Calculations on Ni1 Np1 O8 Sc2 [C2/m, monoclinic] with r²SCAN+U yield a net magnetization of 0.081 T.

With r2SCAN, we obtain for Al5 La1 Ni2 [Immm, orthorhombic] an interband ε_2 at 0.5 eV of 35, an interband ε_2 at 0.75 eV of 33, an interband ε_2 at 1 eV of 24, an interband ε_2 at 1.25 eV of 20, an interband ε_2 at 1.5 eV of 20 and an interband ε_2 at 2 eV of 24.

Calculations on Ag5 Au1 Ca6 [Cmmm, orthorhombic] with r2SCAN yield a volume per atom of 24.7 A^3/atom.

Calculations on Rh2IrZn5 [I4/mmm] with r2SCAN yield a DOS at E_F of 0.30 per eV per atom.